First-principles data

According to DFT (r2SCAN), Ti2CS MAX phase has a volumetric mass density of 4.66 g/cm3, a ΔE vs. competing phases of -55 meV per atom, a cohesive energy of 6.41 eV/atom and a N(EF) of 0.24 per eV per atom. In the lab, it shows a density of 4.62 g/cm³ (211 MAX phase).
According to PBE0, orthorhombic Zr2TiO6 (Pbcn, orthorhombic) has an electronic band gap at the PBE0 level of 5.84 eV.
According to r²SCAN+rVV10, Dy4Ni2Hg5 (P2/m) has a volumetric mass density of 12.23 g/cm3, a ΔE vs. competing phases of 28 meV per atom and a N(EF) of 0.64 per eV per atom.
According to DFT (r2SCAN), tetragonal Sr2ZrPt7Ge3 (I-4m2, tetragonal) has a mean atomic volume of 19 Å3/atom.
At the DFT (r2SCAN) level, the (221) surface of Ag3Au5 (Cmmm) shows a surface formation energy of 0.9 J m⁻².
According to hybrid DFT (HSE06), famatinite-type InGa3P4 (I-42m, tetragonal) has a computed band gap of 2.2 eV.
According to Boltzmann equation in r²SCAN+U, normal spinel magnesium orthotitanate (temperature: 300) has a r2SCAN+U direction-averaged lattice thermal conductivity κL at 300 K of 28.48 W m-1 K-1, a lattice thermal conductivity along the least conductive direction at 300 K (BTE, r2SCAN+U) of 28.48 W m-1 K-1, a lattice thermal conductivity anisotropy κ_max/κ_min at 300 K (r2SCAN+U, BTE) of 1.00, a mean relative phonon linewidth at 300 K (r2SCAN+U) of 0.9 % and a relative contribution of phonon coherences to the lattice thermal conductivity at 300 K (BTE, r2SCAN+U) of 3.00 %.
According to r²SCAN+rVV10, a (11-20)-oriented surface of CaCu5-type SrCu5 has a surface formation energy of 1.4 J m⁻².
At the Boltzmann equation in r²SCAN, with Cr's mass set to 115 level, rhombohedral In3CrO6 (R-3, rhombohedral) (temperature: 300, grain: 20, mass of: Cr, mass: 115.0) (remark: without scattering by spins) shows a b-axis lattice thermal conductivity at 300 K (BTE, r2SCAN) with the atomic mass of one element changed of 15.52 W m-1 K-1, a c-axis lattice thermal conductivity at 300 K from the Boltzmann transport equation in r2SCAN with the atomic mass of one element altered of 13.19 W m-1 K-1 and an orientationally averaged lattice thermal conductivity κ_lat with boundary scattering in 20 nm grains and the mass of one element changed (r²SCAN-BTE, T = 300 K) of 3.78 W m-1 K-1.
At the r²SCAN+U level, orthorhombic iron orthosilicate (Pnma, orthorhombic) shows a r2SCAN+U BTE phonon MFP at 50% thermal conductivity accumulation at 300 K of 16.9 nm and a four-phonon scattering fraction for heat-carrying modes at 300 K from the Boltzmann transport equation with r2SCAN+U of 9.0 %.
According to Meep, on r²SCAN+U with the gap of HSE06, monoclinic Y2V3O9 (P2_1, monoclinic) has a wire-grid PER at 248 nm of 22.9 dB and a WGP transmittance at 248 nm of 49 %.
At the DFT (r2SCAN) level, monoclinic neodymium tantalate (P2_1/c, monoclinic) shows a κL along the highest-κ direction at 300 K (r2SCAN, BTE) of 4.39 W m-1 K-1.
According to DFT (r2SCAN), rhombohedral CuGePS (R3m, rhombohedral) has a bulk elastic modulus of 87 GPa.
At the r²SCAN+rVV10 level, orthorhombic MgCd2Te3 (Imm2, orthorhombic) shows a net magnetic moment μ of 0.0 μB per atom.
According to DFT (PBEsol), the (01-18) surface of Pr4N3 (R-3m) has an E_vac − EF of 2.4 eV.
According to DFT (r2SCAN), Hf6NiBi2 (P-62m) has a volumetric mass density of 13.39 g/cm3, a ΔE vs. competing phases of -56 meV per atom, a cohesive energy of 5.57 eV/atom and a N(EF) of 0.56 per eV per atom.
According to DFT (r2SCAN), orthorhombic Li2CdGeO4 (Pmn2_1, orthorhombic) has a volumetric mass density of 4.68 g/cm3, a ΔE vs. competing phases of -17 meV per atom and a cohesive energy of 4.35 eV/atom.
At the r²SCANh level, hexagonal In2BAs3O12 (P6_3/m, hexagonal) shows a computed lowest direct bandgap of 4.70 eV, a volumetric mass density of 4.45 g/cm3 and a ΔE vs. competing phases of 14 meV per atom.
According to DFT (r2SCAN), a (10-14)-oriented surface of rhombohedral CaCdO2 (R-3m, rhombohedral) has a surface formation energy of 0.8 J m⁻².
At the r²SCAN+rVV10 level, pyrite-type MgSe2 (Pa-3, cubic) shows an enthalpy of formation of -1.0 eV/atom.
At the hybrid DFT (HSE06) level, trigonal Ho2GeCl2 (P-3m1, trigonal) shows a mean atomic volume of 29 Å3/atom.
According to DFT (r2SCAN), MgAgSb (F-43m) has a net magnetic moment μ of 0.0 μB per atom.
According to DFT (r2SCAN), trigonal Ru3GaGe2 (P-3m1, trigonal) has a bulk resistivity at room temperature of 9 μΩ cm.
At the r²SCAN+rVV10 level, NaCl-type praseodymium bismuthide (remark: 4f moments left out) shows a net magnetic moment μ of 0.0 μB per atom.